Calculated properties

## Fe3Co3PdNi9 (space group Pm), neutral Fe-on-Ni antisite (site 6 of 9), 32-atom cell
BEEF-vdW results
D(E) averaged from about 0.4 eV below to about 0.4 eV above EF: 1.007 states/eV per atom
spin polarization near EF: -63.03 %
net spin magnetic moment per cell: 40.14 μB
maximum site-projected spin moment: 2.796 μB

## WMnFeAl (space group F-43m)
r²SCAN results
D(E) averaged from about 0.4 eV below to about 0.4 eV above EF: 0.303 states/eV per atom

## WNiAl2 (space group Fm-3m), Mn substituting for Ni, 12.5% Mn
GGA-PBEsol results
D(E) averaged from about 0.4 eV below to about 0.4 eV above EF: 0.804 states/eV per atom
spin polarization near EF: -1.50 %
maximum site-projected spin moment: 2.729 μB

## WPt6Zn (space group P4/mmm), neutral Pt vacancy (next to 8 Pt, 2 W and 2 Zn), 32-atom cell
DFT-LDA results
D(E) averaged from about 0.4 eV below to about 0.4 eV above EF: 0.548 states/eV per atom

## TiAl3-type Pd₃In (space group I4/mmm), point defect Lu_Pd (site 1 of 2), 4.17% Lu
MS-PBEl results
D(E) averaged from about 0.4 eV below to about 0.4 eV above EF: 0.450 states/eV per atom

## V₃P (vanadium phosphide) (space group Pm-3n), point defect v_V⁰, 32-atom cell
DFT-LDA results
remark: doubtful: the average over energy may be far from the value at the Fermi level itself, and can even change the other way
D(E) averaged from about 0.4 eV below to about 0.4 eV above EF: 0.778 states/eV per atom

## Zn3Al2Si3N8 (space group Pm), O substituting for N (site 6 of 8), 1 in 16
r²SCAN results
D(E) averaged from about 0.4 eV below to about 0.4 eV above EF: 0.186 states/eV per atom

## intermetallic PtPb₃Bi (space group P4₂/mnm)
r²SCAN results
D(E) averaged from about 0.4 eV below to about 0.4 eV above EF: 0.415 states/eV per atom

## ZrTiTe3 (space group P21/m)
r²SCAN results
D(E) averaged from about 0.4 eV below to about 0.4 eV above EF: 0.634 states/eV per atom

## intermetallic Zr₂Ag₃ (space group I4/mmm), vanadium atom occupying a zirconium lattice site, 1 in 10
GGA-PBEsol results
D(E) averaged from about 0.4 eV below to about 0.4 eV above EF: 0.552 states/eV per atom
spin polarization near EF: 9.53 %
net spin magnetic moment per cell: 0.644 μB
maximum site-projected spin moment: 1.098 μB

## BaYB₁₂ (barium yttrium boride) (space group Fm-3m), point defect V_Y⁰, 56-atom cell
HSE results
D(E) averaged from about 0.4 eV below to about 0.4 eV above EF: 0.039 states/eV per atom

## Sc5Fe2Cu (space group Fmmm)
HSE results
D(E) averaged from about 0.4 eV below to about 0.4 eV above EF: 0.771 states/eV per atom